Simulation summary

| crystal | symmetry | functional | result |
|---|---|---|---|
| SrCaZn2Si2 | P-3m1 | r2SCAN meta-GGA | average Bader volume of Sr 19.8 Å3; average Bader volume of Ca 14.2 Å3; average Bader volume of Zn 20.2 Å3; average Bader volume of Si 30.0 Å3 |
| Li3GdSb2 | P-3m1 | r2SCAN meta-GGA | average Bader volume of Li 3.8 Å3; average Bader volume of Gd 19.8 Å3; average Bader volume of Sb 49.2 Å3 |
| Li2AcAlO4 | I-42m | r2SCAN meta-GGA | average Bader volume of Li 3.1 Å3; average Bader volume of Al 3.5 Å3; average Bader volume of Ac 21.1 Å3; average Bader volume of O 16.1 Å3 |
| Mo4Fe3 | P6/mmm | r2SCAN meta-GGA | average Bader volume of Mo 15.2 Å3; average Bader volume of Fe 11.8 Å3 |
| ordered Ba0.5Sr0.5Ge2 | Immm | r2SCAN meta-GGA | average Bader volume of Ba 28.1 Å3; average Bader volume of Sr 20.7 Å3; average Bader volume of Ge 28.5 Å3 |
| CaMg6Zr | P-6m2 | r2SCAN meta-GGA | average Bader volume of Ca 16.2 Å3; average Bader volume of Mg 17.3 Å3; average Bader volume of Zr 71.0 Å3 |
| C18H46Cl2N2O2Si2 | P-1 | r²SCAN+rVV10 | average Bader volume of N 10.0 Å3; average Bader volume of H 6.7 Å3; average Bader volume of Si 4.0 Å3; average Bader volume of C 9.8 Å3; average Bader volume of O 16.0 Å3; average Bader volume of Cl 35.8 Å3 |
| Pu2SiO5 | C2/c | r²SCAN+U | average Bader volume of Pu 19.0 Å3; average Bader volume of Si 2.8 Å3; average Bader volume of O 15.8 Å3 |
| La2Pd6Sb | C2/m | r2SCAN meta-GGA | average Bader volume of La 21.1 Å3; average Bader volume of Pd 19.5 Å3; average Bader volume of Sb 21.4 Å3 |
| Sr2Pd3Sn4Bi | P-4m2 | r2SCAN meta-GGA | average Bader volume of Sr 20.4 Å3; average Bader volume of Pd 25.2 Å3; average Bader volume of Sn 26.4 Å3; average Bader volume of Bi 30.3 Å3 |
| La7Co2Ga2 | Cmmm | r2SCAN meta-GGA | average Bader volume of La 28.4 Å3; average Bader volume of Co 25.8 Å3; average Bader volume of Ga 34.2 Å3 |
| LiAgYCl5 | C2/c | r²SCAN+rVV10 | average Bader volume of Li 3.7 Å3; average Bader volume of Ag 21.9 Å3; average Bader volume of Y 13.8 Å3; average Bader volume of Cl 31.9 Å3 |
| TaFeCoPt | Pmmm | r2SCAN meta-GGA | average Bader volume of Ta 12.6 Å3; average Bader volume of Fe 11.0 Å3; average Bader volume of Co 11.7 Å3; average Bader volume of Pt 18.5 Å3 |
| Sc4Ti3O12 | P-1 | r2SCAN meta-GGA | average Bader volume of Sc 8.3 Å3; average Bader volume of Ti 7.1 Å3; average Bader volume of O 12.5 Å3 |
| Ca4Ir3 | C2/c | r2SCAN meta-GGA | average Bader volume of Ca 16.0 Å3; average Bader volume of Ir 36.7 Å3 |
| RbUGeO5 | C2/c | r²SCAN+U | average Bader volume of Rb 24.4 Å3; average Bader volume of U 15.8 Å3; average Bader volume of Ge 8.4 Å3; average Bader volume of O 16.7 Å3 |
| Zr5Sb | C2/m | r2SCAN meta-GGA | average Bader volume of Zr 21.1 Å3; average Bader volume of Sb 30.8 Å3 |
| Pd2P2O7 (palladium pyrophosphate) | C2/c | r2SCAN meta-GGA | average Bader volume of Pd 17.3 Å3; average Bader volume of P 2.8 Å3; average Bader volume of O 14.2 Å3 |
| cubic barium stannate | Pm-3m | r2SCAN meta-GGA | average Bader volume of Ba 21.6 Å3; average Bader volume of Sn 9.5 Å3; average Bader volume of O 13.1 Å3 |
| Ba4RhAuCl2 | P2/m | r²SCAN+rVV10 | average Bader volume of Ba 30.0 Å3; average Bader volume of Rh 39.3 Å3; average Bader volume of Au 41.7 Å3; average Bader volume of Cl 35.7 Å3 |
| Ca2Au4Al3 | Cmce | r2SCAN meta-GGA | average Bader volume of Ca 13.4 Å3; average Bader volume of Au 30.2 Å3; average Bader volume of Al 9.3 Å3 |
| Li2ZrAs2 | P-3m1 | r2SCAN meta-GGA | average Bader volume of Li 3.6 Å3; average Bader volume of Zr 14.5 Å3; average Bader volume of As 35.8 Å3 |
| C12H16Cl2O2 | P21/c | r²SCAN+rVV10 | average Bader volume of C 9.0 Å3; average Bader volume of H 6.4 Å3; average Bader volume of O 13.8 Å3; average Bader volume of Cl 30.2 Å3 |
| La6Cu2Al | Immm | r2SCAN meta-GGA | average Bader volume of La 30.5 Å3; average Bader volume of Cu 25.4 Å3; average Bader volume of Al 38.2 Å3 |
| Sr3Mn2ZrO9 | P-3m1 | r²SCAN+U | average Bader volume of Sr 15.5 Å3; average Bader volume of Mn 6.5 Å3; average Bader volume of Zr 9.5 Å3; average Bader volume of O 12.2 Å3 |
| Ba2Au3InSb4 | P-4m2 | r²SCAN+rVV10 | average Bader volume of Ba 27.8 Å3; average Bader volume of Au 26.9 Å3; average Bader volume of In 24.2 Å3; average Bader volume of Sb 28.8 Å3 |
| MgRhSi | P4/nmm | r2SCAN meta-GGA | average Bader volume of Mg 6.4 Å3; average Bader volume of Rh 19.9 Å3; average Bader volume of Si 22.5 Å3 |
| Cs4PbU3S12 | Im-3m | r²SCAN+rVV10 | average Bader volume of Cs 35.2 Å3; average Bader volume of Pb 22.3 Å3; average Bader volume of U 17.6 Å3; average Bader volume of S 30.2 Å3 |
| C13H8BrI2NO | P-1 | r²SCAN+rVV10 | average Bader volume of C 10.0 Å3; average Bader volume of H 6.1 Å3; average Bader volume of O 17.3 Å3; average Bader volume of N 14.2 Å3; average Bader volume of I 46.1 Å3; average Bader volume of Br 37.4 Å3 |
| NaMo2O2Cl6 | C2/m | r²SCAN+U+rVV10 | average Bader volume of Na 10.0 Å3; average Bader volume of Mo 11.3 Å3; average Bader volume of O 13.7 Å3; average Bader volume of Cl 28.7 Å3 |
| Cu7In3 | P-1 | r2SCAN meta-GGA | average Bader volume of Cu 13.1 Å3; average Bader volume of In 17.5 Å3 |
| C11H13NO3S | P-1 | r²SCAN+rVV10 | average Bader volume of C 9.4 Å3; average Bader volume of H 6.5 Å3; average Bader volume of O 18.7 Å3; average Bader volume of N 11.2 Å3; average Bader volume of S 5.9 Å3 |